Simulation summary

Calculations on In-site Hg in NaInSe$_{2}$ (R-3m) (1/7 substitution) with LDA (VWN) (remark: doubtful: the moment doesn't fit the electron count, so bands are partly filled on this k-mesh) yield a M$_{tot}$ per cell of 0.599 μB and a largest atomic spin magnetic moment of 0.052 μB.
With TASK, we obtain for a neutral vacant P site in Sr$_{3}$Ca$_{3}$As$_{4}$P$_{2}$ (P-62m) (36-atom host supercell) a M$_{tot}$ per cell of 1 μB and a largest atomic spin magnetic moment of 0.047 μB.
With PBEsol+SOC, we obtain for Nb-site Ga (3-fold site) in hexagonal perovskite Ba$_{5}$Nb$_{4}$O$_{15}$ (1/4 substitution) a M$_{tot}$ per cell of 2.001 μB, a largest atomic spin magnetic moment of 0.527 μB and a maximum absolute m$_{orb}$ over all atomic sites of 0.005 μB.
With MVS, we obtain for Si-site Bi (site 1 of 3) in breyite (CaSiO$_{3}$) (P-1) (1/6 substitution) a M$_{tot}$ per cell of 1 μB and a largest atomic spin magnetic moment of 0.239 μB.